First-principles data

yttrium lutetium aluminum nitride Y3Lu3Al2N (Fmm2)
functional: PBEsol
elastic Debye temperature: 306.1 K

zinc vanadium manganese oxide Zn2V3MnO8 (R-3m), (0001) in-plane biaxial strain of -0.75%
functional: PBEsol
strain normal to the (0001) plane: 0.608 %

Ag2AuCu5 intermetallic (Immm)
functional: r2SCAN
density: 11.03 g/cm³
mean distance to the nearest neighbour: 2.636 Å
lattice constant a: 7.444 Å
lattice constant b: 7.629 Å
lattice constant c: 7.747 Å

vanadium aluminum fluoride VAlF5 (Immm)
functional: LDA
net moment: 0.4 μB/atom

Br2I6NbTa (C2), under uniaxial strain of -1.5% in the [010] direction
functional: HSE06+D3
longest distance from I to its first shell of neighbours: 2.898 Å
mean transverse strain: 0.316 %

rubidium plutonium chloride Rb2PuCl6 (P-3m1)
functional: PET-OMat-S (machine-learned potential)
energy of formation: -2.1 eV/atom

AuAlS2 (R3m)
functional: r²SCAN50
theoretical band gap: 4.8 eV

C6H4Br2S (P21/c), at 1.5 GPa
functional: SG4
hole mass (harmonic mean over directions): 1.983 m_e